Simulation summary

crystal & method & bulk modulus [GPa] \\
\hline
α-NaAlH4 & GGA-PBE & 18 \\